First-principles data

bare Rh(111) surface, N atom (in NH2; bonded to 2 H, and to 2 Rh of the surface) of the adsorbed product of the step NH3 → NH2* + H* (NH3 dissociates at a bond to H), at a coverage of 1.01/nm² by RPBE ΔSCF on r2SCAN+rVV10 geometries (remark: not checked against measurements; the product may have lower forms) -> XPS chemical shift of N 1s vs. N bonded to 3 H in NH3(g) (adsorbate-free surface work function added) -2.43 eV
alpha-SnO in P4/nmm, defect pair of N replacing O and a H interstitial, charge 0, atom: N with 1 H at 1.03 Å, 3 Sn at 2.18 to 2.19 Å and 2 O at 2.70 Å, part of the defect by PBEsol ΔSCF on r2SCAN geometries (remark: such values missed their lab check) -> ΔEB(N 1s) relative to N_O (q = -1) 1.00 eV
amorphous Ta2O5 with 4.7 OH groups/nm², N atom (in C4H12N2Ti; bonded to 2 C and Ti; one of 2 alike) of the adsorbed product of the step O-H* + O-Ti(NMe2)3* → (O)2Ti(NMe2)2* + HNMe2 (earlier: Ti(NMe2)4 binds at O-H and loses NMe2 as HNMe2), at a coverage of 0.79/nm² by r2SCAN ΔSCF on r2SCAN+rVV10 geometries (remark: not checked against measurements; one small patch, and a learned potential made the glass; the surface is metastable, as it has a lower form; the product may have lower forms) -> N 1s binding energy shift relative to N bonded to 2 C and Ti in gas-phase TDMAT -0.52 eV, initial-state part of the N 1s shift (relative to N bonded to 2 C and Ti in gaseous Ti(NMe2)4) 0.43 eV, final-state (screening) part of the N 1s shift (relative to N bonded to 2 C and Ti in gaseous Ti(NMe2)4) -0.95 eV
wurtzite GaN in P63mc, Tc on Ga's site, charge 0, atom: N with 3 Ga at 1.94 to 1.95 Å and 1 Tc at 2.00 Å, 2.0 Å from the defect by HSE06 ΔSCF on r2SCAN geometries (remark: such values missed their lab check) -> N 1s BE shift vs. pristine crystal -0.08 eV
Si3N4-on-silicon system with (001) substrate orientation, N atom (bonded to 3 Si at 1.68 to 1.72 Å; 3.4 Å from the defect's centre; 3.8 Å into the amorphous Si3N4 from the other interface) at interstitial H (charge +1; 4.2 Å into the amorphous Si3N4 from the interface) in a stack by PBEsol ΔSCF on HSE06 geometries (remark: atoms' shifts narrowly missed their lab check; one small model of the interface) -> EB(N 1s, with defect) − EB(N 1s, same atom without defect) 0.80 eV, ΔEB^initial(N 1s) vs. the same atom without the defect 0.76 eV, final-state component of the N 1s CLS vs. the same atom in the defect-free cell 0.04 eV
bare AlN(10-10), N atom (in C2H6N; bonded to H and 2 C, and to Al of the surface) of reacted Sn(NMe2)4 (split into C4H12N2Sn (on Al and N), C2H6N (on Al and N) and C2H6N (on Al)), coverage 0.59 per nm² by PBEsol ΔSCF on r2SCAN+rVV10 geometries (remark: not checked against measurements; other products may be lower) -> N 1s core-electron binding energy shift (ΔCEBE) relative to N attached to 2 C and one Sn in gaseous Sn(N(CH3)2)4 1.81 eV
Si3N4 on the polar faces of Al0.25Ga0.75N, N atom (bonded to 2 Si at 1.66 to 1.71 Å with an angle of 151°; 2.8 Å from the defect's centre; 1.4 Å into the amorphous Si3N4 from the interface at the N face (000-1) of Al0.25Ga0.75N) at an N dangling bond (backed by two Ga and one Al) (charge -1; 0.7 Å into the Al0.25Ga0.75N from the interface at the N face (000-1) of Al0.25Ga0.75N) in a stack by PBEsol ΔSCF on HSE06 geometries (remark: atoms' shifts narrowly missed their lab check; one small model of the interface; the defect has rebonded away from its first site) -> EB(N 1s, with defect) − EB(N 1s, same atom without defect) -0.66 eV, ΔEB^initial(N 1s) vs. the same atom without the defect -0.63 eV, final-state component of the N 1s CLS vs. the same atom in the defect-free cell -0.03 eV
hydroxylated α-Al2O3(0001), with 15.3 bridging OH per nm², N atom (in a molecule with no bond to the surface; bonded to 2 N; accepting an H bond from O) of intact adsorbed benzotriazole, coverage 0.73 per nm² by r2SCAN ΔSCF on r2SCAN+rVV10 geometries (remark: not checked against measurements) -> core-level N 1s binding-energy shift (relative to N bonded to 2 N in gaseous benzotriazole) -1.26 eV, initial-state part of the N 1s shift (relative to N bonded to 2 N in gaseous benzotriazole) -0.32 eV, final-state (screening) part of the N 1s shift (relative to N bonded to 2 N in gaseous benzotriazole) -0.94 eV
bare W(110) surface, N atom (bonded to 2 C and Ta; one of 2 alike) of intact adsorbed Ta(NMe2)5, at a coverage of 0.88/nm² by RPBE ΔSCF on r2SCAN+rVV10 geometries (remark: not checked against measurements; partly dissociated, with a bond stretched by over 18%; at best metastable, as a reacted form is lower; the hole is probably overscreened in this small cell; a charge-transfer final state, so the main line may lie higher) -> core-level N 1s binding-energy shift (relative to N bonded to 2 C and Ta in gaseous Ta(NMe2)5, a mean over 5 such atoms, after adding the adsorbate-free surface's work function) -0.12 eV
adsorbate-free Ge(100) with buckled Ge-Ge dimers in a p(2×2) arrangement, N atom (bonded to H and 2 C, and to Ge of the surface) of intact adsorbed HNMe2, at a coverage of 0.78/nm² by PBEsol ΔSCF on r2SCAN+rVV10 geometries (remark: not checked against measurements) -> N 1s core-level shift relative to N bonded to H and 2 C in gas-phase HNMe2 0.70 eV
clean GaAs(110) slab, N atom (bonded to 2 C and Zr, and to Ga of the surface) of intact adsorbed ZrCp(NMe2)3, at a coverage of 0.74/nm² by r2SCAN ΔSCF on r2SCAN+rVV10 geometries (remark: not checked against measurements) -> ΔEB N 1s relative to ZrCp(NMe2)3 in the gas phase, N with 2 C and Zr neighbours, averaged over 3 atoms 0.44 eV, initial-state part of the N 1s shift (relative to N bonded to 2 C and Zr in gaseous ZrCp(NMe2)3, a mean over 3 such atoms) 2.02 eV, final-state (screening) part of the N 1s shift (relative to N bonded to 2 C and Zr in gaseous ZrCp(NMe2)3, a mean over 3 such atoms) -1.58 eV
clean (001)-oriented C54 TiSi2 surface, N atom (in C9H24N3Ti; bonded to 2 C and Ti, and to Ti of the surface) of reacted Ti(NEtMe)4 (split into C9H24N3Ti (on Si and Ti) and C3H8N (on Ti)), at a coverage of 0.64/nm² by PBEsol ΔSCF on r2SCAN+rVV10 geometries (remark: not checked against measurements; the thin slab distorts; the surface is metastable, as it has a lower form; other products may be lower) -> core-level N 1s binding-energy shift (relative to N bonded to 2 C and Ti in gaseous Ti(NEtMe)4, after adding the adsorbate-free surface's work function) -0.51 eV
bare (0001)-oriented β-Si3N4 surface, N atom (in C6H17N2Si; bonded to 2 C and Si, and to Si of the surface; N-C 1.49 to 1.50 Å, N-Si 2.14 Å, N-surface Si 1.80 Å) of reacted SiMe2(NMe2)2 (split into C6H17N2Si (on N and Si) and H (on N)), at a coverage of 0.67/nm² by HSE06 ΔSCF on r2SCAN+rVV10 geometries (remark: not checked against measurements; the surface is metastable, as it has a lower form; other products may be lower) -> change in N 1s binding energy from that of N bonded to one Si and 2 C in bis(dimethylamino)dimethylsilane vapour 1.47 eV
amorphous HfO2 with 6.7 OH groups/nm², N atom (bonded to 2 H and C, and to Hf of the surface) of intact adsorbed tBuNH2, at a coverage of 0.84/nm² by r2SCAN ΔSCF on r2SCAN+rVV10 geometries (remark: not checked against measurements; one small patch, and a learned potential made the glass) -> core-level N 1s binding-energy shift (relative to N bonded to 2 H and C in gaseous tBuNH2) -0.33 eV, initial-state part of the N 1s shift (relative to N bonded to 2 H and C in gaseous tBuNH2) 1.27 eV, final-state (screening) part of the N 1s shift (relative to N bonded to 2 H and C in gaseous tBuNH2) -1.60 eV
(101) surface of α-cristobalite SiO2 with a single-silanol density of 4.9 nm⁻², N atom (in C2H9N2Si; bonded to 2 H and Si; accepting an H bond from O, donating an H bond to O) of the adsorbed product of the step O-SiH(NMe2)2* + NH3 → O-SiH(NH2)(NMe2)* + HNMe2 (earlier: SiH(NMe2)3 binds at O-H and loses NMe2 as HNMe2), at a coverage of 0.61/nm² by r2SCAN ΔSCF on r2SCAN+rVV10 geometries (remark: not checked against measurements; the product may have lower forms) -> EB(N 1s) − EB(N 1s of N bonded to 3 H in gas-phase NH3) -0.71 eV, initial-state contribution to the N 1s core-level shift relative to N bonded to 3 H in gas-phase NH3 1.10 eV, core-hole screening part of the N 1s CLS relative to N coordinated to 3 H in an isolated NH3 molecule -1.81 eV
slab of GaN with Si3N4-covered polar faces, N atom (bonded to 2 H at 1.01 Å and 1 Si at 1.70 Å; bonded to the added H; 1.6 Å into the amorphous Si3N4 from the interface at the N face (000-1) of GaN) at interstitial H (charge +1; 1.9 Å into the amorphous Si3N4 from the interface at the N face (000-1) of GaN) in a stack by HSE06 ΔSCF (remark: atoms' shifts narrowly missed their lab check; one small model of the interface; includes this model's interface dipole) -> N 1s core-level shift relative to the mean binding energy inside defect-free GaN 1.11 eV
cubic GaP, defect pair of Cd replacing Ga and N replacing P, charge -1, atom: N with 3 Ga at 1.99 Å and 1 Cd at 2.31 Å, part of the defect by PBEsol ΔSCF on r2SCAN geometries (remark: such values missed their lab check; one k-point can split like atoms by about 0.3 eV) -> ΔEB(N 1s) relative to N_P (q = 0) -0.74 eV
SiO2/Si3N4 (model 2), N atom (bonded to 4 Si at 1.80 to 2.03 Å; 2.0 Å from the defect's centre; 5.5 Å into the amorphous Si3N4 from the other interface) at a Si dangling bond (backed by three N) (charge +1; 6.4 Å into the amorphous Si3N4 from the interface) in a stack by PBEsol ΔSCF on HSE06 geometries (remark: atoms' shifts narrowly missed their lab check; one small model of the interface) -> EB(N 1s, with defect) − EB(N 1s, same atom without defect) 1.55 eV, ΔEB^initial(N 1s) vs. the same atom without the defect 1.75 eV, final-state component of the N 1s CLS vs. the same atom in the defect-free cell -0.20 eV
bare (010)-oriented β-Ga2O3 surface, N atom (in C4H12NSi; bonded to 2 C and Si, and to Ga of the surface) of reacted SiMe2(NMe2)2 (split into C4H12NSi (on Ga and O) and C2H6N (on Ga)), at a coverage of 0.73/nm² by PBEsol ΔSCF on r2SCAN+rVV10 geometries (remark: not checked against measurements; the surface is metastable, as it has a lower form; other products may be lower) -> change in N 1s binding energy from that of N bonded to one Si and 2 C in bis(dimethylamino)dimethylsilane vapour 1.70 eV
bare Mo(110) surface, N atom (bonded to 2 C and Hf) of intact adsorbed Hf(NEtMe)4, at a coverage of 0.65/nm² by PBEsol ΔSCF on r2SCAN+rVV10 geometries (remark: not checked against measurements; the hole is probably overscreened in this small cell; a charge-transfer final state, so the main line may lie higher) -> core-level N 1s binding-energy shift (relative to N bonded to 2 C and Hf in gaseous Hf(NEtMe)4, after adding the adsorbate-free surface's work function) 0.10 eV
TaN(001)/a-Al2O3/TaN(001) stack with 4.8 extra O atoms per nm², N atom (bonded to 5 Ta at 2.07 to 2.34 Å; 2.3 Å from the defect's centre; 4.0 Å into the electrode from the electrode's other outer plane) at interstitial O (3.3 Å into the electrode from the electrode's outer plane) in a stack by LAK ΔSCF on r2SCAN geometries (remark: atoms' shifts narrowly missed their lab check; one small model of the interface; the stack has a lower, rebuilt form; includes a wider rearrangement of the stack) -> EB(N 1s, with defect) − EB(N 1s, same atom without defect) -1.12 eV
h-BN in P6_3/mmc, defect pair of Mg replacing B and a B monovacancy, at the measured lattice, charge -2, atom: N with 1 B at 1.46 Å, 1 N at 1.52 Å and 1 Mg at 1.95 Å, 1.0 Å from the defect by HSE06 ΔSCF on r2SCAN geometries (remark: such values missed their lab check) -> N 1s BE shift vs. pristine crystal -2.03 eV
hydroxylated monoclinic ZrO2 (-111) facet with 4.5 μ-OH groups per nm², N atom (bonded to H and 2 C) of intact adsorbed imidazole, at a coverage of 0.75/nm² by PBEsol ΔSCF on r2SCAN+rVV10 geometries (remark: not checked against measurements) -> core-level N 1s binding-energy shift (relative to N bonded to H and 2 C in gaseous imidazole) -0.24 eV
Al2O3 on (0001)-oriented Al0.25Ga0.75N, N atom (bonded to 2 Al at 1.89 to 2.15 Å and 2 Ga at 1.94 to 1.96 Å; 3.2 Å from the defect's centre; 0.8 Å into the Al0.25Ga0.75N from the interface at the N face (000-1) of Al0.25Ga0.75N) at an N dangling bond (backed by three Al) (charge 0; spin moment 1 μB; 1.3 Å into the Al0.25Ga0.75N from the interface at the N face (000-1) of Al0.25Ga0.75N) in a stack by r2SCAN ΔSCF on HSE06 geometries (remark: atoms' shifts narrowly missed their lab check; one small model of the interface; the glass has partly ordered; the mean of any spin-split line) -> N 1s core-level shift relative to the mean binding energy inside defect-free Al0.25Ga0.75N -0.39 eV
bare wurtzite ZnO(10-10) surface, N atom (in C2H6N; bonded to 2 C, and to 2 Zn of the surface) of the adsorbed product of the step SiH(NMe2)3 → SiH(NMe2)2* + NMe2*, at a coverage of 0.75/nm² by r2SCAN ΔSCF on r2SCAN+rVV10 geometries (remark: not checked against measurements; the product may have lower forms) -> N 1s binding energy shift with respect to N bound to 2 C and one Si in gaseous tris(dimethylamino)silane -0.86 eV, N 1s XPS binding energy shift due to initial-state effects, relative to N attached to 2 C and Si in 3DMAS vapor 0.92 eV, ΔEFS(N 1s) relative to N bonded to 2 C and Si in gaseous SiH(NMe2)3 -1.78 eV
SiO2 on (1-100)-oriented GaN, N atom (bonded to 4 Ga at 1.92 to 1.99 Å; 3.3 Å from the defect's centre; 3.5 Å into the GaN from the interface) at an N vacancy (charge -1; 4.4 Å into the GaN from the interface) in a stack by r2SCAN ΔSCF on HSE06 geometries (remark: atoms' shifts narrowly missed their lab check; one small model of the interface) -> N 1s core-level shift relative to the mean binding energy inside defect-free GaN -0.65 eV
coherent epitaxial film of Al0.25Ga0.75N on the (0001) surface of GaN, N atom (bonded to 4 Ga at 1.95 to 2.00 Å; 3.1 Å from the defect's centre; 6.2 Å into the GaN from the interface at the N face (000-1) of GaN) at an N vacancy (charge 0; spin moment 1 μB; 6.2 Å into the GaN from the interface at the N face (000-1) of GaN) in a stack by PBEsol ΔSCF on HSE06 geometries (remark: atoms' shifts narrowly missed their lab check; one small model of the interface; the alloy is an ordered stand-in; the mean of any spin-split line) -> N 1s core-level shift relative to the mean binding energy inside defect-free GaN 0.00 eV
hydroxylated h-La2O3(0001) with 10.0 OH nm⁻², N atom (in C7H11NZr; bonded to 2 C and Zr; accepting an H bond from O) of the adsorbed product of the step O-H* + O-Zr(C5H5)(NMe2)2* → (O)2Zr(C5H5)(NMe2)* + HNMe2 (earlier: ZrCp(NMe2)3 binds at O-H and loses NMe2 as HNMe2), at a coverage of 0.83/nm² by HSE06 ΔSCF on r2SCAN+rVV10 geometries (remark: not checked against measurements; one of several forms of this termination; the surface is metastable, as it has a lower form; the product may have lower forms; a little less sure, as it converged slowly) -> ΔEB N 1s relative to ZrCp(NMe2)3 in the gas phase, N with 2 C and Zr neighbours, averaged over 3 atoms -1.80 eV
hydroxylated anatase TiO2(001) at a terminal OH coverage of 4.7 nm⁻², N atom (in C2H8N, which has no bond to the surface; bonded to 2 H and 2 C; donating 2 H bonds to O) of reacted HNMe2 (turned into C2H8N (with H from the slab, with no bond to the surface)), at a coverage of 0.78/nm² by PBEsol ΔSCF on r2SCAN+rVV10 geometries (remark: not checked against measurements; the real surface's full reconstruction is left out; other products may be lower) -> N 1s core-level shift relative to N bonded to H and 2 C in gas-phase HNMe2 2.14 eV
slab of Al0.25Ga0.75N with SiO2-covered polar faces, N atom (bonded to 1 Si at 1.89 Å, 1 Al at 1.96 Å and 2 Ga at 1.97 Å; bonded to the added Si; 1.3 Å into the Al0.25Ga0.75N from the interface at the metal face (0001) of Al0.25Ga0.75N) at a Ga dangling bond (backed by three N) with Si in place of the Ga (charge 0; 0.5 Å into the Al0.25Ga0.75N from the interface at the metal face (0001) of Al0.25Ga0.75N) in a stack by PBEsol ΔSCF on HSE06 geometries (remark: atoms' shifts narrowly missed their lab check; one small model of the interface) -> EB(N 1s, with defect) − EB(N 1s, same atom without defect) 0.15 eV, ΔEB^initial(N 1s) vs. the same atom without the defect 0.25 eV, final-state component of the N 1s CLS vs. the same atom in the defect-free cell -0.10 eV
clean 4H-SiC (11-20), N atom (bonded to 2 C and Hf, and to Si of the surface; one of 3 alike) of intact adsorbed Hf(NMe2)4, at a coverage of 0.93/nm² by HSE06 ΔSCF on r2SCAN+rVV10 geometries (remark: not checked against measurements; partly dissociated, with a bond stretched by over 18%) -> N 1s binding energy minus that of N bonded to 2 C and one Hf in Hf(NMe2)4 gas 2.11 eV
bare Ru(0001) surface, N atom (bonded to C and Mo, and to Ru of the surface) of intact adsorbed Mo(NtBu)2(NMe2)2, at a coverage of 0.63/nm² by RPBE ΔSCF on r2SCAN+rVV10 geometries (remark: not checked against measurements; partly dissociated, with a bond stretched by over 18%) -> core-level N 1s binding-energy shift (relative to N bonded to C and Mo in gaseous Mo(NtBu)2(NMe2)2, after adding the adsorbate-free surface's work function) -0.03 eV